Calculated properties

Task: estimate the PBEsol result for a TiO2/HfO2 superlattice (anatase structure, (100) orientation) (1 and 1 cation planes in turn, stress-free, space group P21/m, the ideal anatase cell's axes) (remark: the same calculation in r2SCAN+rVV10 missed its lab check).
Answer: soft phonon frequency for polarization along a 149 cm^-1, frequency of the soft mode polarized along b 45 cm^-1, polar soft-mode frequency ω_SM along c 293 cm^-1, fractional soft-mode contribution to ε_ion along a 0.11, fractional soft-mode contribution to ε_ion along b 0.29 and soft-mode fraction of the ionic dielectric constant along c 0.11

Task: estimate the transition-state theory with Eckart tunneling on ωB97M-V//ωB97X-D3(BJ) result for the gas-phase silylation SiH2Cl2 + Si2Cl6 → SiHCl2SiCl3 + SiHCl3 (remark: not checked against measurements).
Answer: log10 of the bimolecular rate constant in cm³/(molecule·s) at 100 °C (high-pressure limit) -53.8, log10 of the bimolecular rate constant in cm³/(molecule·s) at 200 °C (high-pressure limit) -45.6, log10 of the bimolecular rate constant in cm³/(molecule·s) at 300 °C (high-pressure limit) -40.3 and log10 of the bimolecular rate constant in cm³/(molecule·s) at 400 °C (high-pressure limit) -36.5

Q: What does r2SCAN+rVV10 give for lone molybdenum atom on a free-standing one-layer 1H-WS2 membrane with a top-side S vacancy dimer (where the adatom comes to rest from above, 2D periodic sheet model with 79 atoms)?
A: The top filled electronic level, measured from the vacuum level on the side where the atom sits is -5.19 eV and the E_LUMO − E_vac (atom side) is -4.50 eV.

Q: What does PBEsol (partly with r2SCAN force constants) + T-matrix and Boltzmann transport give for the point defect Fe_{Zn} in wurtzite ZnO (isotropic average, defect density 1e20 cm-3, +1 charge state, 5 unpaired spins, electron-phonon scattering not included) (remark: the same calculation in r2SCAN missed its lab check on dopants that give free carriers; leaves out scattering by the defect's spin or reorientation)?
A: The κ_L (300 K, defect mass perturbation only) is 46.1 W m-1 K-1.

Q: What does DD-r2SCAN give for the point defect K_{Ga} in hexagonal GaN (ground-state structure at each charge state q) (remark: not checked against measurements)?
A: The relaxation volume (charge state -1, electron reservoir at the VBM) is 15.0 Å³, the charge-state -1 relaxation volume, Fermi level pinned to the conduction band edge is 9.0 Å³, the change in formation energy per unit tensile biaxial strain in the (001) plane for charge state -1 with the Fermi level at the valence band maximum is -297 meV/%, the minimum ∂E_form/∂ε over orientations, uniaxial tension along [100] with lateral relaxation, charge state -1, Fermi level at E_v is -105 meV/% and the formation energy change per unit tensile strain under [100] uniaxial stress, highest value over orientations, q = -1, E_F at the valence band maximum is -89 meV/%.

Task: estimate the r2SCAN on HSE06 geometries result for the Mg_{Hf}–N_{O} complex in monoclinic HfO2 (P2_1/c, no. 14) (charge +2, spin 1/2, on the O site with 3 Hf at a mean 2.08 Å, about C1 symmetry, nucleus: O with 1 N at 1.31 Å and 2 Hf at 2.15 to 2.44 Å, 1.31 Å from the atom with the most spin).
Answer: eQV_zz/h at the ¹⁷O nucleus -11.5 MHz and spin density integrated over the atom's Voronoi cell 0.204 electrons

Q: What does r2SCAN give for LiNbO3 (R3c) (LiNbO3-type structure, in biaxial tension in (0001), equal strains in the plane, free along its normal)?
A: The stored elastic energy when biaxially strained by 0.8% is 0.8 meV per atom, the stored elastic energy when biaxially strained by 2% is 5.2 meV per atom and the stored elastic energy when biaxially strained by 4% is 20.5 meV per atom.

Q: What does r2SCAN on r2SCAN+rVV10 geometries give for a free-standing wurtzite (P6_3mc) AlN(0001) slab with 7 cation layers (nothing adsorbed on either face) (remark: not checked against measurements; unsure, as the film's gap is nearly or fully closed in r2SCAN+rVV10; it may have no barrier to the lower form; only metastable)?
A: The vacuum level offset ΔE_vac (positive polar face minus negative polar face) is -2.36 eV.

Task: estimate the r2SCAN+rVV10 result for AlCl3 adsorbed on fluorinated MgO(111), with 13.1 bridging F per nm² (non-dissociative adsorption, θ = 1.09 nm⁻²) (remark: not checked against measurements; counts from the monomer, though the vapour can be largely dimers).
Answer: adsorption energy E_ads (negative = exothermic) -0.62 eV

Q: What does PBEsol ΔSCF on r2SCAN+rVV10 geometries give for a B atom (in BCl2; bonded to 2 Cl, and to O of the surface) of the adsorbed product of the step O-H* + BCl3 → O-BCl2* + HCl on Ge(100)-(2×1) with every dimer capped by one OH and one H, the OH groups aligned on one side of the row (surface coverage 0.78 nm⁻²) (remark: its lab check passed, but had no case like this; the product may have lower forms; less sure, as electrons probably drifted into a level that the hole pulls down)?
A: The B 1s core-level binding energy (CLBE, from the surface's pre-adsorption vacuum level, aligned to one measured peak) is 197.22 eV.

Task: estimate the rev-vdW-DF2 result for substitutional Ti on one Si site 2.7 Å below the Si-terminated IrSi(011) surface (cell edges b₀ < a₀ < c₀) (remark: this method missed its lab check on pure metals).
Answer: formation energy of substitutional Ti on the Si site (referenced to the elemental solids) -0.17 eV

Task: estimate the LDA result for wurtzite GaN with Sc on 33.3% of the cation sites ((0001) film at +1% biaxial strain, one quasi-random Ga32Sc16N48 cell) (remark: not checked against measurements).
Answer: a 3.302 Å and c lattice parameter 5.081 Å

Q: What does harmonic transition-state theory on rev-vdW-DF2 give for *Mo(NH)Cl4 + *H → *Mo(NH)Cl3 + *HCl over Mo/N-terminated β-phase Mo2N(001) (remark: this method missed its lab check on barriers; close to its periodic image, so may depend on the cell's size; only an estimate, as no saddle converged)?
A: The log₁₀(k_1/s⁻¹), forward step, per site with θ = 1 for each adsorbed reactant, T = 200 °C is -18.5, the log₁₀(k_1/s⁻¹), forward step, per site with θ = 1 for each adsorbed reactant, T = 300 °C is -12.6 and the log₁₀(k_1/s⁻¹), forward step, per site with θ = 1 for each adsorbed reactant, T = 400 °C is -8.5.

Q: What does B2GP-PLYP-D3(BJ)//ωB97X-D3(BJ) give for the electron-attachment-induced fragmentation of vapor-phase RhF6 into RhF5⁻ and neutral F (remark: not checked against measurements)?
A: The thermochemical threshold E_th(0 K) is -3.54 eV.

Q: What does HSE06 give for a Si vacancy near the SiO2/4H-SiC interface, with SiO2 on both polar faces (depth 3.2 Å in 4H-SiC from interface 1, Si-face (0001) 4H-SiC/SiO2, 4-fold C-coordinated site) (remark: one site in one model; the defect moves or rebonds away from this site; this method missed its lab check)?
A: The isotropic part of the C-13 hyperfine tensor on the atom with the most spin, charge state +1 is 123.2 MHz.

Task: estimate the r2SCAN result for magnesium-doped wurtzite ZnO (50% of cation sites) ((0001) thin film, -3% epitaxial strain, one Zn24Mg24O48 SQS supercell, lowest unconstrained path found for ferroelectric switching of 48 f.u.) (remark: not checked against measurements).
Answer: transition-state energy for polarization switching, relative to the initial polar state 63.0 meV per formula unit